DFT results

With rev-vdW-DF2//r²SCAN+rVV10, we obtain for the reaction Si-H* + SiH(NMe2)3 → Si-SiH(NMe2)2* + HNMe2 (ligand exchange on a hydrogen-ended surface) on H:Si₀.₅Ge₀.₅(100)-2×1 (two H per dimer, one on each atom) (1.22 nm² simulation cell) (remark: not checked against measurements; includes a rearrangement after desorption; one random arrangement of the alloy) an E_a,overall incl. desorption (largest energy increase from any state to a later one) of 1.10 eV. Calculations on the reaction (EtCp)* → cyclo[C(CHCH3)CHCHCHCH]* + H* on Ru/Si-terminated CsCl-type RuSi(110) with rev-vdW-DF2 (remark: this method missed its lab check) yield a transition-state energy relative to the adsorbed reactant of 0.56 eV.